orthorhombic RuCo₃Nb₂Ti₂ (Fmmm); WC (remark: doubtful: it includes the strain energy of another functional's geometry); energy of mixing ΔE_mix (reference states: TiNbRu₂ and TiNbCo₂, both in space group P4/mmm) 5.193 meV/atom